Calculated properties

We ran HSE06 on silicon carbide (P3m1) (under biaxial strain of +3% in the (112̄0) plane, other dimensions fixed) and found that its mean NN distance is 1.907 Å, its smallest first-neighbour distance of carbon is 1.906 Å and its d_max from C to its first coordination shell is 1.942 Å.

When Pb₃Sn₂HgTe₆ (C2/m) is calculated with r2SCAN, the E_form is -0.33 eV per atom.

When Ca2Ga3Al (Cm) is calculated with AM05, the DOS within ~0.2 eV of EF is 0.351 states/eV per atom.

When BiSb₃P₄O₄ (P1) is calculated with MACE-MPA-0+D3(BJ) (machine-learned potential), the mean atomic volume is 20.2 Å^3/atom.

When ordered Zn₂AsI₀.₅Br₀.₅ (I4̄) (biaxially strained by -1.6% in the (100) plane) is calculated with r2SCAN (remark: without LO-TO splitting), the highest-frequency Γ mode without LO–TO splitting is 299 cm-1.

We ran LDA on ordered Na₀.₇₅Li₀.₂₅H (Pm3̄m) (remark: doubtful: the cell and its end members may not have kept one structure) and found that its formation energy referenced to the Fm3̄m phases of LiH and NaH is 42.68 meV/atom.

We ran PBEsol+DMFT on Ta₂CrRu (Fm3̄m) and found that its largest persistent d-electron local moment in the paramagnet is 0.087 μ_B, its largest instantaneous d-shell moment m_inst is 1.791 μ_B and its quasiparticle mass enhancement is 1.107.

When Hg2Br3I (Cm) (at 2 GPa) is calculated with r²SCAN+D3(BJ) (remark: without LO-TO splitting), the highest-frequency Γ mode without LO–TO splitting is 222 cm-1.

When TiZrSb (I4/mmm) is calculated with SOGGA, the mean atomic volume is 20.2 Å^3/atom.

We ran HSE06 on Ba₂AgCu (R3m) (biaxially strained by -3% in the (112̄0) plane) (remark: without LO-TO splitting) and found that its highest-frequency Γ mode without LO–TO splitting is 136 cm-1.

We ran r2SCAN on NbAs (R3m) and found that its basal-plane resistivity scaling figure of merit (ρ0λ) is 12.99 10⁻¹⁶ Ω m² and its (ρλ)_c is 34.36 10⁻¹⁶ Ω m².

When Sc₃In₃AlN₇ (R3m) is calculated with PBEsol, the theoretical direct band gap is 1.131 eV.

When Mg₄Zn₃O₇ (I4/mmm) is calculated with PET-OMat-S (machine-learned potential), the frequency of the lowest Γ-point optical mode (negative values denote imaginary frequencies) is 87.10 cm-1, the average lattice thermal conductivity at 300 K is 7.532 W m-1 K-1, the 300 K lattice thermal conductivity (LTC) transverse to the c axis is 8.813 W m-1 K-1 and the average lattice thermal conductivity of the isotopically pure crystal at 300 K is 7.646 W m-1 K-1.

When ordered MnRu₂Al₁.₅In₁.₅ (I4/mmm) (cell parameters taken from Mn₂Fe₄Al₃In₃) is calculated with r2SCAN, the spin polarisation near the Fermi level is -36.09 %.

We ran r2SCAN on Li2Sn2BrCl5 (P1) (remark: doubtful) and found that its hole eff. mass (directional harmonic avg.) is 2.734 m₀.

We ran MACE-MPA-0 (machine-learned potential) on ScNbCr₄ (F4̄3m) and found that its compression modulus is 173 GPa.

When Li2InAlTe4 (I-4) is calculated with PBEsol, the hole eff. mass (directional harmonic avg.) is 0.436 m₀, the G_VRH is 11.34 GPa, the E_Hill is 29.93 GPa, the C11 is 37.08 GPa, the C12 is 20.01 GPa and the C13 is 24.30 GPa.

When Sc2FeRuIn2 (Amm2) is calculated with N12-SX, the theoretical direct band gap is 0.956 eV.

When BaMgAg₂In (I4̄m2) is calculated with PET-MAD-S 1.6 (machine-learned potential), the C44 is 20.17 GPa, the Poisson's ratio (Hill) is 0.369, the polycrystalline longitudinal sound velocity is 3.233 km s⁻¹, the polycrystalline transverse sound velocity is 1.474 km s⁻¹ and the Debye temperature ΘD from the average sound velocity is 166.2 K.

We ran PBEsol on Sc₃In₂GaN₆ (P3m1) and found that its compression modulus is 144 GPa.

When Sr₂Rh₃Sn (R3̄m) is calculated with PBEsol, the mean atomic volume is 20.0 Å^3/atom.

We ran evGW+BSE on SiH3Br (Cmc21) (at 3 GPa) and found that its Eb^exc of the direct-exciton ground state is 0.815 eV, its lowest optically allowed excitonic transition energy is 7.072 eV and its RI at 589 nm (incl. excitons) is 1.840.

We ran PET-OMAD-S+D3(BJ) (machine-learned potential) on Ba2GeSiN4 (I-4) and found that its compression modulus is 127 GPa.

When TaNb₃BiN₃ (Cm) is calculated with OFR2, the DOS within ~0.2 eV of EF is 0.343 states/eV per atom.